First-principles data

* NaNbRhIn (F-43m): DD-PBE0 calculated VBM–CBM gap 0.71 eV
* scandium monoantimonide (ScSb) (P63/mmc, #194), (11-20) surface plane, t_film = 10.2 Å: r²SCAN+SOC calculated VBM–CBM gap 0.00 eV
* In4Sb4SeS3 (Cm): TPSSh calculated VBM–CBM gap 1.43 eV
* Hf2Nb2C3 (C2/m), (001) surface, 16.0 Å film: DFT (r2SCAN) calculated VBM–CBM gap 0.00 eV